First-principles data

ordered Zn0.25Cd0.75Se (P-43m, cubic) was studied in PET-OMAD-S (machine-learned potential), where its S-wave velocity of the polycrystalline material equals 1.800 km s⁻¹ and its ΘD (elastic) equals 201.8 K.